Simulation summary

PBEsol predicts that filled skutterudite BaPt$_{4}$Ge$_{12}$ (r2SCAN lattice parameters and atomic positions) has a ρ₀λ product (constant mean free path approximation) of 19.4 ×10⁻¹⁶ Ω m².